Computed values

rev-vdW-DF2 run on a 4-layer stack of WSe2 in AbA BcB CaC BcB stacking, sites lettered from the bottom, anions in capitals (remark: not checked against measurements; sensitive to the choice of valence shells) finished: per-interface interlayer cohesive energy = 22.45 meV/Å^2
r²SCAN+rVV10 run on bilayer of ZrSSe (Se-Zr-S from the bottom) on GaSe sliding from AbbA BcA to AbbA CaB stacking, stacking listed bottom to top, anions in uppercase, layers strained to a common in-plane lattice constant (remark: not checked against measurements) finished: interlayer binding energy (in AbbA BcA stacking) = 16.29 meV/Å², sliding barrier out of AbbA BcA stacking = 20.08 meV per unit cell, sliding barrier per area (out of AbbA BcA stacking) = 1.656 meV/Å², interlayer slip barrier from AbbA CaB stacking = 7.82 meV per unit cell
DFT-LDA run on bilayer of HfSSe (S-Hf-Se from the bottom) on HfSSe (Se-Hf-S from the bottom) sliding from AcB CaB to AcB AbC stacking, stacking listed bottom to top, anions in uppercase (remark: not checked against measurements; the LDA lacks long-range dispersion) finished: interlayer BE = 10.19 meV/Å^2
DFT-LDA run on 5-layer stack of InSe in AbbA BccB CaaC AbbA CaaC stacking, stacking listed bottom to top, anions in uppercase (remark: not checked against measurements; the LDA lacks long-range dispersion) finished: per-interface interlayer cohesive energy = 10.20 meV/Å^2